First-principles data

Compound & Symmetry & Method & Largest local magnetic moment (spin contribution) [μ_B] \\
\hline
MnP2O7 & P21 & PBE+U & 3.110 \\